First-principles data

- La3Ti4O12 (space group Im-3, #204): DFT (PBE) volume 13 Å3/atom
- Rb8Pd3Au2O6 (space group Pmmm, #47): r2SCAN meta-GGA volume 27 Å3/atom